We ran r2SCAN shifted to the HSE06 gap on PuVO5 [C2/c] and found that its index of refraction along b at a wavelength of 589 nm is 2.22, its index of refraction for 589 nm light polarized perpendicular to the bc-plane is 2.32 and its index of refraction along c at a wavelength of 589 nm is 2.71.

We ran r2SCAN + SOC on BaBPO5 [P3221] and found that its valence-band spin splitting is 0.00 meV and its magnitude of the conduction-band spin splitting is 0.00 meV.

When TiVSe2I2 [Imm2] is calculated with r2SCAN+rVV10, the number of electrons in occupied 5p states per I atom is 5.3 and the normalized first moment of the occupied I 5p projected density of states about the VBM is -3.25 eV.

When orthorhombic ZnGeN2 [Pna21] is calculated with r²SCAN, the electron effective mass mn* (density of states) is 0.20 m₀, the NC (300 K) is 2.3e+18 cm⁻³, the energy separation between the two lowest conduction bands is 2.43 eV, the hole effective mass is 1.3 m₀, the valence band DOS mass is 1.7 m₀ and the effective valence band density of states (300 K) is 5.6e+19 cm⁻³.

We ran r²SCAN on Tl2Te3O7 [P-1] and found that its computed lowest direct bandgap including spin-orbit interaction is 3.08 eV.

When Mg2Ag2Zn3 [C2/m] is calculated with r²SCAN, the zz component of the Mg electric-field-gradient tensor in its principal axis system is -0.65 ×10²¹ V/m², the EFG asymmetry parameter η at the Mg site is 0.76, the abs(CQ) for Mg is 3.12 MHz, the maximum magnesium nuclear quadrupole resonance (NQR) frequency is 0.858 MHz, the zz component of the Ag electric-field-gradient tensor in its principal axis system is 7.23 ×10²¹ V/m² and the EFG asymmetry parameter η at the Ag site is 0.24.

When Nb2Fe3Ru [R-3m] is calculated with r²SCAN, the V/N is 14.2 Å³/atom.

We ran r²SCAN on TaRh4Pt2 [P1] and found that its maximum ρλ over the transport axes is 23.2 ×10⁻¹⁶ Ω m².

We ran r²SCAN on TiV5W4 [P4/mmm] and found that its V/N is 14.6 Å³/atom.

We ran r2SCAN+rVV10 on BaYAuSe2S [Cmcm] and found that its electron effective mass mn* (density of states) is 0.81 m₀, its NC (300 K) is 1.8e+19 cm⁻³, its energy separation between the two lowest conduction bands is 0.19 eV, its hole effective mass is 0.56 m₀, its valence band DOS mass is 0.64 m₀ and its effective valence band density of states (300 K) is 1.3e+19 cm⁻³.

We ran r²SCAN on Sr2Cu3InGe4 [P-4m2] and found that its average Bader volume of Sr is 18.3 Å³, its average Bader volume of Cu is 16.4 Å³, its average Bader volume of In is 21.2 Å³ and its average Bader volume of Ge is 22.6 Å³.

When MgNi6Ga6 [Immm] is calculated with r²SCAN, the number of electrons in occupied 3d states per Ni atom is 8.9, the centroid of the occupied Ni 3d PDOS (EF = 0) is -2.12 eV, the number of electrons in occupied 4s states per Ga atom is 1.2, the centroid of the occupied Ga 4s PDOS (EF = 0) is -6.81 eV, the number of electrons in occupied 4p states per Ga atom is 2.4 and the centroid of the occupied Ga 4p PDOS (EF = 0) is -4.05 eV.

We ran r²SCAN on Rb2RuO4 [Pnma] and found that its largest sphere-integrated spin magnetisation is 0.79 μ_B and its ΔE (lowest non-altermagnetic order minus lowest altermagnetic order) is -1.9 meV per magnetic atom.

We ran r²SCAN on Li3PuS4 [P2/c] and found that its V/N is 18.9 Å³/atom.

We ran r²SCAN on LiAg5Cl6 [C2/m] and found that its energy above hull (E_hull) is 11 meV atom⁻¹, its cohesive energy per atom is 2.85 eV/atom and its density is 5.07 g cm⁻³.

When Pt8Al2Si [C2/m] is calculated with r²SCAN, the average Bader volume of Pt is 18.8 Å³, the average Bader volume of Al is 4.6 Å³ and the average Bader volume of Si is 6.8 Å³.